formula & symmetry & system & theory & V/N [Å³ per atom] \\
\hline
HfSeTe & No. 187 & (0001) in-plane biaxial strain of -1.5% & rev-vdW-DF2 & 26.8 \\